Calculated properties

Crystal; Symmetry; System; Functional; Result; experimental value
monoclinic Mg4SeTe3; No. 8; -; GGA-PBE; "unit-cell edge length a 16.61 Å; lattice constant b 4.518 Å; unit cell dimension c 7.813 Å; mass per unit volume 3.586 g/cc; average nearest-neighbor distance ⟨dNN⟩ 2.709 Å; lattice parameter β (conventional cell) 118.0 °"; -
monoclinic C5Ge3; No. 8; at 6 GPa; rev-vdW-DF2; "unit-cell edge length a 11.45 Å; lattice constant b 3.080 Å; unit cell dimension c 5.322 Å; mass per unit volume 4.944 g/cc; average nearest-neighbor distance ⟨dNN⟩ 1.610 Å; shortest C–neighbor distance in the first coordination shell 1.353 Å"; -
orthorhombic AgCl5Na4; No. 71; ε_biax = -4.5% in the (001) plane; GGA-PBEsol; "unit-cell edge length a 3.773 Å; lattice constant b 5.311 Å; unit cell dimension c 20.45 Å; mass per unit volume 3.057 g/cc; average nearest-neighbor distance ⟨dNN⟩ 2.656 Å; shortest Cl–neighbor distance in the first coordination shell 2.656 Å"; -
monoclinic AlGaIn2P4; No. 8; ε_biax = -1% in the (001) plane; r²SCAN; "unit-cell edge length a 13.17 Å; lattice constant b 3.969 Å; unit cell dimension c 7.022 Å; mass per unit volume 4.128 g/cc; average nearest-neighbor distance ⟨dNN⟩ 2.403 Å; shortest Ga–neighbor distance in the first coordination shell 2.363 Å"; -
Fe2ZrO5; Cmcm; -; PBE+U; "unit-cell edge length a 3.855 Å; lattice constant b 10.14 Å; unit cell dimension c 10.45 Å"; -
rhombohedral Sb; -; ε_biax = +0.75% in the (0001) plane; GGA-PBEsol; "unit-cell edge length a 4.357 Å; unit cell dimension c 10.95 Å; mass per unit volume 6.738 g/cc; average nearest-neighbor distance ⟨dNN⟩ 2.942 Å; shortest Sb–neighbor distance in the first coordination shell 2.942 Å; maximum first-shell Sb–neighbour separation r_max 3.293 Å"; "unstrained Sb (A7, R-3m): a = 4.308 Å (298 K, hexagonal axes); unstrained Sb (metallic, hexagonal, R-3m): density = 6.684 g/cm³"
Tm4Ni13C4; Cmmm; -; GGA-PBE; "unit-cell edge length a 11.66 Å; lattice constant b 11.93 Å; unit cell dimension c 3.825 Å"; -
monoclinic C2N3Nb4V; No. 8; ε_biax = -2% in the (001) plane; GGA-PBEsol; "unit-cell edge length a 10.04 Å; lattice constant b 3.024 Å; unit cell dimension c 7.607 Å; mass per unit volume 8.039 g/cc; average nearest-neighbor distance ⟨dNN⟩ 2.107 Å; shortest V–neighbor distance in the first coordination shell 2.026 Å"; -